Computed values

InGaAs2 [P3m1], keeping the InGaP2 lattice
functional: DFT (PBE)
average distance from each atom to its closest neighbor: 2.442 Å
average distance from the As site to its 4 nearest neighbors: 2.487 Å

TiO2 (titanium dioxide) [P3121], keeping the GeO2 lattice
functional: DFT (PBEsol)
average distance from each atom to its closest neighbor: 1.802 Å
average distance from the Ti site to its 4 nearest neighbors: 1.805 Å